Calculated properties

At the r2SCAN meta-GGA level, Ti3Pb [P63/mmc] (+3.6% biaxial strain in the (0001) plane, other dimensions held) shows a calculated E_gap of 0.0 eV.